DFT results

Ag2In2SiSe6 (Cc)
functional: r²SCAN+rVV10
electron effective mass: 0.17 m_0

C26H22N4O10Zn2 (P-1)
functional: r²SCAN+rVV10
electron effective mass: 11.00 m_0